Calculated properties

r2SCAN on HSE06 geometries run on cubic BN, complex formed by a Mg dopant on a B site and a Mg dopant on a B site, charge -1, spin 1/2, about C2v symmetry, nucleus: B with 4 N at 1.51 to 1.58 Å, 2.95 Å from the atom with the most spin, mean of 4 alike finished: CQ(¹¹B) = -0.49 MHz, spin-up minus spin-down electron count in the atom's Voronoi cell = -0.004 electrons
HSE06 run on hafnon (HfSiO4), complex formed by an Y dopant on a Hf site and a B dopant on a Si site, charge -1, spin 1/2, about Cs symmetry, nucleus: B with 4 O at 1.46 to 1.49 Å, part of the defect, 1.48 Å from the atom with the most spin finished: CQ(¹¹B) = 0.78 MHz, EFG asymmetry parameter η = 0.02, spin-up minus spin-down electron count in the atom's Voronoi cell = -0.014 electrons, spin-up minus spin-down s occupation in the atom's PAW sphere = -0.004 electrons, local p-channel spin population (PAW-sphere projection) = -0.010 electrons
r2SCAN on HSE06 geometries run on B1 MgO, complex formed by an O vacancy defect and a B dopant on a Mg site, charge +2, spin 1/2, about Cs symmetry, nucleus: B with 3 O at 1.40 Å and 3 Mg at 2.44 to 2.45 Å, part of the defect, 4.87 Å from the atom with the most spin finished: CQ(¹¹B) = 3.46 MHz, spin-up minus spin-down electron count in the atom's Voronoi cell = 0.019 electrons
HSE06 run on C (space group Fd-3m), B on C's site next to B on C's site, charge -1, spin 1/2, about D3d symmetry, nucleus: B with 3 C at 1.56 Å and 1 B at 1.77 Å, part of the defect and with the most spin, mean of 2 alike finished: CQ(¹¹B) = 2.04 MHz, EFG asymmetry parameter η = 0.00, spin-up minus spin-down electron count in the atom's Voronoi cell = 0.310 electrons, spin-up minus spin-down s occupation in the atom's PAW sphere = 0.016 electrons, local p-channel spin population (PAW-sphere projection) = 0.224 electrons
r2SCAN on HSE06 geometries run on β-Si3N4 (space group P6_3/m), complex formed by a Mg dopant on a Si site and a B dopant on a Si site, charge 0, spin 1/2, about C1 symmetry, nucleus: B with 3 N at 1.48 to 1.50 Å, part of the defect, 2.75 Å from the atom with the most spin finished: CQ(¹¹B) = 3.39 MHz, spin-up minus spin-down electron count in the atom's Voronoi cell = -0.001 electrons